amorphous In<sub>2</sub>O<sub>3</sub> (a-In<sub>2</sub>O<sub>3</sub>), In atom (bonded to 6 O at 2.14 to 2.38 Å), quenched sample no. 7, free of defects by LAK on r2SCAN geometries (remark: such values missed their lab check, which had only other elements; a learned potential made the glass) → quadrupole coupling C_Q of ¹¹⁵In 136 MHz
zinc-blende GeSi in F-43m, vacancy on Ge's site, ordered model, charge +2 by HSE06 (partly with r2SCAN force constants) + T-matrix (remark: not checked against measurements; from a small supercell, whose images affect the defect strongly; the real, disordered material conducts heat much less well; a lower structure may have been missed; this charge state may not be the stable one; rough, as an atom is too loosely held to be harmonic) → lowest resonant phonon-scattering frequency (sharp or broad, from the scattering phase shifts) 1.4 THz
ScAl in Pm-3m, Sc-site Si, rich limits from the elemental reference phases or the onset of spontaneous vacancy formation, neglecting secondary compound phases by PBEsol on r2SCAN geometries (remark: not checked against measurements; may not be converged with the cell's size) → solution energy (Sc-rich, Si from bulk Si) 1.33 eV, solution energy (Al-rich, Si from bulk Si) 0.40 eV
elementary step *CH<sub>3</sub>CH<sub>2</sub>I → *CH<sub>2</sub>CH<sub>2</sub>I + *H on Ir(111) in the presence of 1.9 adsorbed MeCp per nm², lateral cell area: 1.61 nm² by harmonic transition-state theory on rev-vdW-DF2 (remark: this method missed its lab check on clean surfaces' barriers; further bonds break past the saddle) → log10 of the forward rate constant in s⁻¹ (200 °C) 9.6, log10 of the forward rate constant in s⁻¹ (300 °C) 10.2, log10 of the forward rate constant in s⁻¹ (400 °C) 10.6, log10 of the backward rate constant in s⁻¹ (300 °C, per site at unit coverages) 10.0
vacant Si site near the boundary between HfSiO<sub>4</sub> and a Si(001) substrate, 3.1 Å into the silicon from its upper (001) interface with HfSiO<sub>4</sub> (interface 1) by TASK (remark: one site in one model; shallow levels aren't counted; includes a wider rearrangement of the stack; the defect moves or rebonds away from this site) → stable charge across the gap of Si 0.00 e
amorphous HfO<sub>2</sub> on an amorphous InGa<sub>3</sub>Zn<sub>2</sub>O<sub>8</sub> substrate, O atom (bonded to 2 Ga at 1.87 to 1.89 Å and 1 Ti at 2.12 Å; bonded to the added Ti; 4.1 Å into the amorphous InGa3Zn2O8 from the interface) at Ti on Ga's site with added H (charge +2; 2.7 Å into the amorphous InGa3Zn2O8 from the interface) in a stack by PBEsol ΔSCF on HSE06 geometries (remark: atoms' shifts narrowly missed their lab check; one small model of the interface; includes a wider rearrangement of the stack) → core-level O 1s binding-energy shift (relative to the mean line inside the amorphous InGa3Zn2O8 without the defect) -0.21 eV, initial-state part of the O 1s shift (relative to the mean line inside the amorphous InGa3Zn2O8 without the defect) -0.24 eV, final-state (screening) part of the O 1s shift (relative to the mean line inside the amorphous InGa3Zn2O8 without the defect) 0.03 eV
V_Si near the SiO<sub>2</sub>/4H-SiC(1-100) interface, 2.8 Å into the 4H-SiC from interface 1, at a site bonded to 4 C, Fermi level at the VBM of 4H-SiC, against Si by r2SCAN (remark: one site in one model; the defect moves or rebonds away from this site; not checked against measurements) → formation energy (charge +2) 4.98 eV, formation energy (charge +1) 5.76 eV, formation energy (charge 0) 7.43 eV
unsupported ultrathin film of rutile-phase SnO<sub>2</sub> (P42/mnm) consisting of 6 cation planes parallel to (110), 2×1 surface cell, unpassivated surfaces, 2 Ga_Sn and 1 V_O per 43 Å² supercell, dopants in the central layers of the slab by one-shot HSE06 on r2SCAN+rVV10 orbitals and geometries (remark: not checked against measurements; the k-mesh can miss a band edge) → ionisation energy (face with the higher vacuum level) 8.64 eV, ionisation energy (face with the lower vacuum level) 8.58 eV, electron affinity (face with the higher vacuum level) 6.34 eV, electron affinity (face with the lower vacuum level) 6.28 eV, calculated band gap (counting any surface states) 2.30 eV
ligand-exchange pathway from SiF<sub>4</sub> + BCl<sub>3</sub> to SiClF<sub>3</sub> + BCl<sub>2</sub>F in the gas phase by CCSD(T)//ωB97X-D3(BJ) (remark: not checked against measurements) → reaction enthalpy at 298 K 0.2 kJ/mol
diamond-cubic Ge in Fd-3m, C–vacancy pair (Vac<sub>Ge</sub>–C<sub>Ge</sub>), at the measured lattice, charge -2, spin 1, about Cs symmetry, nucleus: Ge with 1 C at 1.99 Å and 3 Ge at 2.48 to 2.51 Å, 1.99 Å from the atom with the most spin, mean of 3 alike by r2SCAN on HSE06 geometries → net spin on the atom (in its Voronoi cell) -0.015 electrons
amorphous In-Ga-O with In:Ga = 1:5, O atom (bonded to 3 Ga; 3.65 Å from the defect) at interstitial H (charge -1; as H on metal; nearest metals Ga at 1.5 Å, Ga at 2.7 Å, Ga at 2.9 Å, In at 3.2 Å and Ga at 3.3 Å) by r2SCAN (remark: such values missed their lab check; a learned potential made the glass; usually not the lowest form at this charge; includes a lasting rearrangement of the glass) → quadrupole coupling C_Q of ¹⁷O 5.71 MHz, field-gradient asymmetry η 0.18
atomic N on Co(0001)-(1×1)-H (H in fcc hollows), coverage 1.19 per nm², reacted: NH (with H from the surface, on Co) by vdW-DF2 (remark: not checked against measurements; other products may be lower) → reactive adsorption energy from the gas (negative if exothermic) -4.95 eV
In-Ga-Zn oxide (amorphous, 4:2:3 metal atomic ratio), O atom (bonded to 1 In, 2 Ga and 1 Zn; 2.79 Å from the defect) at an O vacancy holding one H (charge -1; as H on metal; the missing O was bonded to 1 In, 1 Ga and 2 Zn; nearest metals Zn at 1.6 Å, Ga at 1.7 Å, Zn at 2.0 Å, In at 2.6 Å and Zn at 3.2 Å) by LAK on r2SCAN geometries (remark: such values missed their lab check; a learned potential made the glass; it may ionize in a larger cell; metals trap two of the electrons, and in HSE06 such forms are almost never as stable as charge +1) → quadrupole coupling C_Q of ¹⁷O -1.77 MHz
hydroxylated m-HfO<sub>2</sub>(-111) with 2.3 terminal OH, 2.3 bridging OH and 2.3 H<sub>2</sub>O per nm², surface O atom (bonded to Hf, and to Si of the adsorbate; accepting an H bond from O; 0.3 Å below the adsorbate-free surface's top heavy atom) beside the adsorbed product of the step O-H* + SiH3(NiPr2) → O-SiH3* + HNiPr2, adsorbed at a surface density of 0.76 × 10¹⁴ per cm² by r2SCAN on r2SCAN+rVV10 geometries (remark: the product may have lower forms) → Bader charge of O (ground state) -1.51 e, Bader charge of O (with the core hole, counting its charge) -0.88 e
Ti<sub>2</sub>AlC in P6<sub>3</sub>/mmc, one P atom captured by the C monovacancy, phosphorus with 6 Ti in its first coordination shell by r2SCAN → shortest P-Ti distance 2.28 Å, distance of P from the nearest ideal C site (a vacated one) 0.00 Å
amorphous Ga<sub>2</sub>O<sub>3</sub> (a-Ga<sub>2</sub>O<sub>3</sub>), O atom (bonded to 3 Ga; 3.42 Å from the defect) at an O vacancy holding two H (charge +2; as one H on metal and a hydroxyl; the missing O was bonded to 3 Ga; nearest metals Ga at 1.9 Å, Ga at 2.3 Å, Ga at 2.5 Å, Ga at 2.7 Å and Ga at 2.9 Å) by r2SCAN (remark: such values missed their lab check; a learned potential made the glass) → quadrupole coupling C_Q of ¹⁷O 6.45 MHz, field-gradient asymmetry η 0.36
Mg and Ge co-doped wurtzite AlN (16.7% and 16.7% of cation sites, respectively), zero stress, single Al<sub>32</sub>Mg<sub>8</sub>Ge<sub>8</sub>N<sub>48</sub> SQS, homogeneous polarization switching via the nonpolar h-BN-like phase by PBEsol (remark: the same calculation in r2SCAN+rVV10 missed its lab check; real films switch at far lower fields) → intrinsic coercive field from the path's steepest slope (forward) 28.8 MV/cm, intrinsic coercive field from the path's steepest slope (backward) 28.5 MV/cm
layered hexagonal (held flat) GaN with Be on 25% of the cation sites and Ge on 25% of the cation sites, stress-free, one quasi-random Ga24Be12Ge12N48 cell by PBEsol (remark: the same calculation in HSE06 missed its lab check) → calculated band gap (counting any defect levels) 0.63 eV
cyclo[C(CHCH)CHCHCHCH] adsorbed on Rh(100) by rev-vdW-DF2 → shortest bond from adsorbate C to surface Rh 2.01 Å, longest C-C bond length within the adsorbate 1.48 Å
InF3(01-12), ligand transfer F* + AlCl3 → Cl* + AlFCl2, which hands Cl to a top In atom (originally bonded to 6 F), 1.17 nm² cell by RPBE//r2SCAN+rVV10 (remark: not checked against measurements) → adsorption energy before reaction (negative if bound) -1.11 eV, reaction energy (from the separated reactants to the separated products) -0.43 eV, reaction energy (from the separated reactants to the adsorbed products, before desorption) -0.66 eV, desorption energy of the gaseous product 0.23 eV
α-In<sub>2</sub>Se<sub>3</sub>-type single layer of AlInSe<sub>2</sub>Te whose five atomic planes run Se, Al, Te, In, Se from the bottom up, polar AbBaC stacking held at the lattice of the polar form, whose tetrahedral metal is at the bottom by LDA (remark: not checked against measurements; rough, as the gap is nearly or fully closed; the gap closes away from the polar form, so it's sensitive to the k-mesh; the polar form is unstable) → energy relative to the polar form -14.61 meV per 5-atom cell
third transition state in the aqueous cleavage of the Si-Si bond of SiF3-Si(GeH3)3 (a cluster model of SiGe) by OH⁻, 3 further explicit waters, etchant at 1 mol/L, associative path; at this point: Si-Si breaks by ωB97M-V/SMD//B3LYP-D4 → Si-Si Wiberg bond order (bond to the leaving group) 0.14, intrinsic atomic orbital charge on the central Si 1.97 e, intrinsic atomic orbital charge on the leaving Si -0.33 e
AlH(CH<sub>3</sub>) adsorbed on the mixed aluminum/iridium-terminated (110) face of IrAl already covered with 9.8 fluorine atoms per square nanometer, lateral cell area: 1.02 nm² by rev-vdW-DF2 (remark: the surface itself rearranges; the layer rearranges into a higher form than its reference, and a lower one may exist; the layer has a lower arrangement that the search missed; the search may have missed a lower arrangement of the layer; may include a further rebuilding of the surface) → shortest bond from adsorbate Al to surface Ir 2.64 Å, shortest bond from adsorbate Al to surface Al 2.88 Å, shortest bond from adsorbate H to surface Ir 1.63 Å, Al-C bond length within the adsorbate 1.92 Å, C-H bond length within the adsorbate 1.10 Å, Al-H bond length within the adsorbate 1.94 Å
amorphous SiO<sub>2</sub> with a surface OH density of 4.1 nm⁻², band of the Si-O stretch of O bonded to Ru and Si (the higher in wavenumber of 2 such; one mode per cell) at the reacting site after the step O-H* + O-Ru(C5H5)* → (O)2Ru* + CpH (earlier: RuCp2 binds at O-H and loses Cp as CpH), A<sub>cell</sub> = 1.5 nm² by PBEsol (remark: one small patch, and a learned potential made the glass; the product may have lower forms) → mean length of the stretching bonds 1.616 Å